{"compound": "(1̄11) face of monoclinic-phase HfO₂ hydroxylated to 2.3 terminal and 2.3 bridging OH nm⁻² with 2.3 coadsorbed H₂O nm⁻²", "system": "N atom (in C8H24N4Ta; bonded to 2 C and Ta, and to Hf of the surface) of the adsorbed product of the step O-H* + Ta(NMe2)5 → O-Ta(NMe2)4* + HNMe2, coverage 0.76 per nm²", "method": "r²SCAN+rVV10", "remark": "the product may have lower forms", "shortest N–C bond [Å]": 1.48, "longest N–C bond length [Å]": 1.49, "length of the N–Ta bond [Å]": 2.30, "N–Hf(surf) bond length [Å]": 2.36, "height h above the top non-H atom of the adsorbate-free slab [Å]": 0.5}
{"compound": "amorphous Ta₂O₅ bearing 4.7 OH groups per square nanometer", "system": "N atom (in C6H18N3Zr; bonded to 2 C and Zr; accepting an H bond from O; one of 3 alike) of the adsorbed product of the step O-H* + Zr(NMe2)4 → O-Zr(NMe2)3* + HNMe2, coverage 0.79 per nm²", "method": "r²SCAN+rVV10", "remark": "one small patch, and a learned potential made the glass; the surface is metastable, as it has a lower form; the product may have lower forms", "shortest N–C bond [Å]": 1.44, "longest N–C bond length [Å]": 1.45, "length of the N–Zr bond [Å]": 2.05, "acceptor···H separation in the H bond accepted from O–H [Å]": 2.39, "height h above the top non-H atom of the adsorbate-free slab [Å]": 0.6}
{"compound": "hydroxylated wurtzite ZnO(0001) with a bridging OH density of 5.6 × 10¹⁴ cm⁻²", "system": "N atom (bonded to 2 C and Hf; one of 2 alike) of intact adsorbed HfCp(NMe2)3, coverage 0.92 per nm²", "method": "r²SCAN+rVV10", "remark": "the slab has an unscreened polarization field; partly dissociated, with a bond stretched by over 18%; a bond of the surface opens", "shortest N–C bond [Å]": 1.44, "longest N–C bond length [Å]": 1.45, "length of the N–Hf bond [Å]": 2.07, "height h above the top non-H atom of the adsorbate-free slab [Å]": 3.4}